- cubic BSb (boron antimonide) (F4̄3m, no. 216): r2SCAN static dielectric constant ε0 11.4
- ABW-type RbAlSiO₄: r2SCAN static dielectric constant ε0 7.2